## orthorhombic RaGeN2 in Cmce, #64
r²SCAN results
4s-projected electron count per Ge site in the occupied bands: 1.0
occupied Ge 4s band center relative to the valence band maximum: -10.35 eV
4p-projected electron count per Ge site in the occupied bands: 1.3
occupied Ge 4p band center relative to the valence band maximum: -3.66 eV
2p-projected electron count per N site in the occupied bands: 4.5
occupied N 2p band center relative to the valence band maximum: -1.98 eV

## orthorhombic Ba2Pb2YCu3O8 in P2221, #17
HSE results
theoretical Eg: 2.05 eV

## monoclinic Li2MnCrSe4 in P2/m, #10
r²SCAN results
theoretical Eg: 0.00 eV

## tetragonal MgTi4Rh5 in P4/mmm, #123
r²SCAN results
formation energy: -0.80 eV atom⁻¹

## orthorhombic Tl3Fe2S4 in Pnma, #62
r²SCAN results
maximum spin moment within an atomic sphere: 3.32 μ_B
energy of the most stable non-altermagnetic spin configuration with respect to the most stable altermagnetic one: -5.1 meV per magnetic atom

## orthorhombic FeRu3 in Pmmn, #59
r²SCAN results
d ln M/d ln V: 1.79
hydrostatic bulk modulus: 268 GPa

## SrAuSn2 in Cmcm
r²SCAN results
L* value: 73
redness (a*): 2
b* (CIELAB color): -4
metric chroma C*ab: 5

## monoclinic Rb4AgAuSb2 in C2/m, #12
r2SCAN+rVV10 shifted to the HSE06 gap results
long-wavelength refractive index: 2.62
clamped-ion dielectric permittivity ε(∞): 6.88
real refractive index (589 nm): 3.33
birefringence in the long-wavelength limit: 0.554
birefringence Δn at 589 nm: 1.007
direct absorption onset at α = 1 μm⁻¹: 2.22 eV